The reaction BuSH → SBu* + H* (by S-H scission, opening one of the surface's Si-O bonds; BuSH = butanethiol) on dried a-SiO2 with strained, exposed Si sites and 1.4 free OH/nm² (A = 1.45 nm² per cell) was studied in ωB97M-V//r²SCAN+rVV10 with a CCSD(T) cluster correction (remark: r2SCAN+rVV10 missed its lab check on barriers; one patch of a glass that a learned potential made; the slab has a lower form), where its E_TS − E(separated reactants) equals -0.49 eV.